| crystal | space group | case | functional | remark | result |
|---|---|---|---|---|---|
| Y2FeH6 | Fm-3m | - | r2SCAN | - | largest atomic moment 1.19 μB; magnetisation 0.28 T; size of the spin polarisation at Fermi level 41 %; lead of parallel spins over the best other order 11.6 meV per magnetic atom |
| AlI2Br | Cmc21 | - | r²SCAN+rVV10 | - | magnetic moment 0.00 μB/atom |
| monoclinic PdAsP | C2, #5 | - | r²SCAN+rVV10 | without LO-TO splitting | highest zone-center phonon 431 cm-1 |
| NaNbBr2Cl6 | P-1 | gap: HSE06, wavelength: 633, thickness: 500 | r²SCAN with independent particles and HSE06's gap, where absorption reaches 1 per μm | - | photon energy at which absorption reaches 1 per μm 2.60 eV |